crystal & method & remark & 0 K dissociation energy [eV] \\
\hline
removal of a neutral CO fragment from Mo(C$_6$H$_6$)(CO)$_3$⁺ in vacuum to leave Mo(C$_6$H$_6$)(CO)$_2$⁺ & ωB97M-V//ωB97X-D3(BJ) & not checked against measurements; far from the other functionals & 1.71 \\
gas-phase elimination of atomic hydrogen from SnH$_3$Br⁺ yielding SnH$_2$Br⁺ & ωB97M-V//ωB97X-D3(BJ) & not checked against measurements & 0.87 \\
the gas-phase dissociation SiEt(NMe2)2⁺ → SiEt(NMe2) + NMe2⁺ & ωB97M-V//ωB97X-D3(BJ) & not checked against measurements; a ground state's spin is unsure; the ion is taken intact, though it has a lower isomer & 5.97 \\
the gas-phase dissociation IrFCl2⁻ → IrFCl⁻ + Cl & ωB97M-V//ωB97X-D3(BJ) & not checked against measurements & 3.05 \\
the gas-phase dissociation CoCl2(C2H4)⁻ → CoCl(C2H4)⁻ + Cl & ωB97M-V//ωB97X-D3(BJ) & not checked against measurements; spin-contaminated & 4.67 \\
gas-phase dissociation Zr(OMe)4(CO)⁺ → Zr(OMe)4⁺ + CO & ωB97M-V//ωB97X-D3(BJ) & not checked against measurements & 0.49 \\
the gas-phase dissociation MoCp2F2⁻ (rearranged) → MoCpF2 + Cp⁻ & ωB97M-V//ωB97X-D3(BJ) & not checked against measurements; a ground state's spin is unsure & 1.85 \\
gas-phase release of a singly charged chlorine cation from TaCl$_2$Br$_2$⁺ to form TaClBr$_2$ & ωB97M-V//ωB97X-D3(BJ) & not checked against measurements; a ground state's spin is unsure & 10.28 \\